DFT results

compound & symmetry & functional & result \\
\hline
Hf2NbAl & P4/mmm & DFT (r2SCAN) & interband contribution to ε$_{2}$ at 3 eV 15; interband contribution to ε$_{2}$ at 5 eV 7.8 \\
TaNb6In & Pm-3 & DFT (r2SCAN) & interband contribution to ε$_{2}$ at 3 eV 16; interband contribution to ε$_{2}$ at 5 eV 11 \\
hexagonal LaAu$_{2}$Ga$_{3}$ & P6/mmm, No. 191 & DFT (r2SCAN) & interband contribution to ε$_{2}$ at 3 eV 13; interband contribution to ε$_{2}$ at 5 eV 6.3 \\
PtCuAg & I4mm & DFT (r2SCAN) & interband contribution to ε$_{2}$ at 3 eV 9.5; interband contribution to ε$_{2}$ at 5 eV 5.4 \\
LaTe2S & Cmcm & r2SCAN+rVV10 & interband contribution to ε$_{2}$ at 0.5 eV 13; interband contribution to ε$_{2}$ at 0.75 eV 22; interband contribution to ε$_{2}$ at 1 eV 7.0; interband contribution to ε$_{2}$ at 1.25 eV 3.2; interband contribution to ε$_{2}$ at 1.5 eV 1.9; interband contribution to ε$_{2}$ at 2 eV 3.6 \\
tetragonal HfTcSn & I4/mmm, No. 139 & DFT (r2SCAN) & interband contribution to ε$_{2}$ at 3 eV 22; interband contribution to ε$_{2}$ at 5 eV 13 \\
C14 W$_{2}$Ni$_{3}$Si & - & DFT (r2SCAN) & interband contribution to ε$_{2}$ at 0.5 eV 59; interband contribution to ε$_{2}$ at 0.75 eV 55; interband contribution to ε$_{2}$ at 1 eV 50; interband contribution to ε$_{2}$ at 1.25 eV 47; interband contribution to ε$_{2}$ at 1.5 eV 38; interband contribution to ε$_{2}$ at 2 eV 27 \\
hexagonal YPd$_{3}$Al$_{2}$ & P6/mmm, No. 191 & DFT (r2SCAN) & interband contribution to ε$_{2}$ at 0.5 eV 41; interband contribution to ε$_{2}$ at 0.75 eV 34; interband contribution to ε$_{2}$ at 1 eV 28; interband contribution to ε$_{2}$ at 1.25 eV 20; interband contribution to ε$_{2}$ at 1.5 eV 15; interband contribution to ε$_{2}$ at 2 eV 10 \\